DFT results

1. rhombohedral Pb₂Mg₃S₄Se in R3m: r2SCAN electron effective mass 0.81 m_e